{"compound": "amorphous SiO2 surface with an OH density of 4.1 nm⁻²", "system": "reaction O-H* + MoCl5 → O-MoCl4* + HCl at a full inhibitor layer of methanesulfonic acid (bound by MeSO3H + OH* → CH3SO3* + H2O; 3.4 per nm²), less one molecule per cell,, 1.45 nm² surface unit cell", "method": "optB88-vdW//r²SCAN+rVV10", "remark": "not checked against measurements; an unconfirmed saddle; one patch of a glass that a learned potential made; the slab has a lower form", "TS energy relative to separated reactants [eV]": 0.65, "activation barrier from the adsorbed state [eV]": 1.69, "shift of the transition-state energy by the inhibitor, inhibited less uninhibited surface, each at its best site [eV]": 1.27}
{"compound": "bare W(110)", "system": "reaction [C2H5O]* + HfCl4 → Cl* + [C2H5O]HfCl3 at a full inhibitor layer of ethanol (bound by EtOH → C2H5O* + ½ H2; 6.7 per nm²), 1.48 nm² cell", "method": "r²SCAN+rVV10", "remark": "not checked against measurements; a higher saddle may lie on the way; a lower path may exist; an unconfirmed saddle", "TS energy relative to separated reactants [eV]": 1.37, "activation barrier from the adsorbed state [eV]": 1.79}
{"compound": "bare Ru(0001) surface", "system": "reaction Ru(EtCp)(dmpd) → C14H19Ru* + H* (by C-H scission; Ru(EtCp)(dmpd) = (2,4-dimethylpentadienyl)(ethylcyclopentadienyl)ruthenium), 1.01 nm² surface unit cell", "method": "RPBE//r²SCAN+rVV10", "remark": "r2SCAN+rVV10 missed its lab check on barriers; a lower path may exist", "TS energy relative to separated reactants [eV]": 1.34}
{"compound": "amorphous Al2O3 surface with an OH density of 7.2 nm⁻²", "system": "reaction O-[C2H5]* + MoO2Cl2 → O-MoOCl2(O[C2H5])* at a full inhibitor layer of iodoethane (bound by EtI + H* → C2H5* + HI; 4.5 per nm²), less one molecule per cell,, 1.11 nm² surface unit cell", "method": "ωB97M-V//r²SCAN+rVV10", "remark": "not checked against measurements; one patch of a glass that a learned potential made; the slab has a lower form", "TS energy relative to separated reactants [eV]": 1.60, "activation barrier from the adsorbed state [eV]": 2.83, "reaction energy from the separated reactants to the adsorbed products [eV]": -0.71}
{"compound": "amorphous Si3N4 with 4.3×10¹⁴ cm⁻² NH2 and 4.3×10¹⁴ cm⁻² NH", "system": "reaction N-H* + SiPh(OMe)3 → N-SiPh(OMe)2* + MeOH (SiPh(OMe)3 = trimethoxy(phenyl)silane), 1.16 nm² surface unit cell", "method": "rev-vdW-DF2//r²SCAN+rVV10", "remark": "r2SCAN+rVV10 missed its lab check on barriers; its edge-sharing tetrahedra may be unusually reactive; one patch of a glass that a learned potential made; the slab has a lower form", "TS energy relative to separated reactants [eV]": 0.40}
{"compound": "bare Mo(110) surface", "system": "reaction Mo(NMe2)4 → C8H23MoN4* + H* (by C-H scission; Mo(NMe2)4 = tetrakis(dimethylamido)molybdenum) at a full inhibitor layer of aniline (bound by aniline → C6H6N* + ½ H2; 2.6 per nm²), less one molecule per cell,, 1.54 nm² surface unit cell", "method": "optB88-vdW//r²SCAN+rVV10", "remark": "not checked against measurements", "TS energy relative to separated reactants [eV]": -0.41, "shift of the transition-state energy by the inhibitor, inhibited less uninhibited surface, each at its best site [eV]": 3.01, "reaction energy from the separated reactants to the adsorbed products [eV]": -1.44}
{"compound": "amorphous HfO2 surface with an OH density of 6.7 nm⁻²", "system": "reaction [C6H5S]* + HfCl4 → Cl* + [C6H5S]HfCl3 at a full inhibitor layer of benzenethiol (bound by PhSH + OH* → C6H5S* + H2O; 4.2 per nm²), less one molecule per cell,, 1.19 nm² surface unit cell", "method": "r²SCAN+rVV10", "remark": "not checked against measurements; from a constrained structure, not a true saddle; one patch of a glass that a learned potential made; the products lie above the transition state", "TS energy relative to separated reactants [eV]": -0.70}
{"compound": "hydroxylated monoclinic ZrO2(-111), with 4.5 bridging OH per nm²", "system": "reaction O-H* + Hf(NMe2)4 → O-Hf(NMe2)3* + HNMe2 (Hf(NMe2)4 = tetrakis(dimethylamido)hafnium) at a full inhibitor layer of butylphosphonic acid (bound by BuPO3H2 + OH* → PC4H10O3* + H2O; 4.5 per nm²), 1.33 nm² cell", "method": "r²SCAN+rVV10", "remark": "not checked against measurements; from a constrained structure, not a true saddle; the reference layer relaxed to a lower form", "TS energy relative to separated reactants [eV]": 10.19, "activation barrier from the adsorbed state [eV]": 10.96, "shift of the transition-state energy by the inhibitor, inhibited less uninhibited surface, each at its best site [eV]": 12.67}